crystal & symmetry & case & functional & remark & result & lab value \\
\hline
SnSi5 & No. 119 & on the lattice of GeSi5 & DFT-PBEsol & - & mean distance to the nearest neighbour 2.340 Å; mean distance from the Sn site to its 4 nearest neighbours 2.482 Å & - \\
InSe & Fm-3m & on the lattice of InTe & DFT-PBEsol & - & mean distance to the nearest neighbour 3.080 Å; mean distance from the Se site to its 6 nearest neighbours 3.080 Å & - \\
ZrHfC2 & No. 123 & on the lattice of ZrTaC2 & DFT-PBEsol & - & mean distance to the nearest neighbour 2.263 Å; mean distance from the Hf site to its 6 nearest neighbours 2.272 Å & - \\
VRuSi & No. 216 & on the lattice of VCoSi & DFT-PBEsol & - & mean distance to the nearest neighbour 2.322 Å; mean distance from the Ru site to its 8 nearest neighbours 2.322 Å & - \\
Ba2NBr & No. 166 & on the lattice of Ba2NCl & DFT-r2SCAN & - & mean distance to the nearest neighbour 2.913 Å; mean distance from the Br site to its 6 nearest neighbours 3.358 Å & - \\
Ti2InC & No. 194 & +2% biaxial strain in the (0001) plane, other dimensions held & DFT-PBEsol & - & mean distance to the nearest neighbour 2.356 Å; shortest distance from Ti to its first shell of neighbours 2.131 Å; longest distance from Ti to its first shell of neighbours 2.131 Å & - \\
K & No. 229 & - & DFT-PBEsol & doubtful & mean distance to the nearest neighbour 4.513 Å; lattice constant a 5.211 Å; mean distance from the K site to its 8 nearest neighbours 4.513 Å & a = 5.344 Å (bcc, 298 K) \\
NiAs-type IrSn & No. 194 & +1.6% biaxial strain in the (0001) plane, other dimensions held & DFT-PBEsol & - & mean distance to the nearest neighbour 2.722 Å; shortest distance from Ir to its first shell of neighbours 2.722 Å; longest distance from Ir to its first shell of neighbours 2.798 Å & - \\